Calculated properties

- random fcc Ir0.25Rh0.75 solid solution: r2SCAN meta-GGA lattice parameter a 3.813 Å, average bond length between iridium atoms 2.693 Å, average Ir-Rh bond length, d_avg 2.694 Å, average bond length between rhodium atoms 2.698 Å
- gaseous ReO3(NH2)⁺, doublet, cation of: amidotrioxorhenium: ωB97X-D3(BJ) q_Hirshfeld(Re) 1.03 e, minimum Hirshfeld charge on a single O atom -0.19 e, maximum O partial atomic charge (Hirshfeld) -0.17 e, Hirshfeld group charge q(NH2) of the amido ligand 0.52 e, Hirshfeld spin population on the Re atom -0.05, minimum Hirshfeld atomic spin population ρs(O) 0.02
- a bilayer of H-MoSTe (S-Mo-Te from the bottom) on MoSe2 in AbA AbA stacking, sites lettered from the bottom, anions in capitals, strained to a common lattice: rev-vdW-DF2 (remark: not checked against measurements; sensitive to the choice of valence shells) total energy relative to the AbA BcB configuration 88.43 meV per unit cell, interlayer distance between facing atomic planes 3.676 Å
- amorphous Al2O3 film surface with an areal OH density of 7.2/nm², MoOCl4 adsorbed, supercell area of 1.11 nm²: transition-state theory on HSE06-D3(BJ)//r2SCAN+rVV10 (remark: not checked against measurements; includes a surface proton's move; one patch of a glass that a learned potential made; the slab has a lower form) kB T² d ln k_des/dT for molecular desorption at 250 °C 1.59 eV, log10 of the rate constant for non-dissociative desorption in s⁻¹ at 150 °C -1.3, log10 of the rate constant for non-dissociative desorption in s⁻¹ at 250 °C 2.4, log10 of the rate constant for non-dissociative desorption in s⁻¹ at 350 °C 4.8, log10 of the rate constant for non-dissociative desorption in s⁻¹ at 450 °C 6.6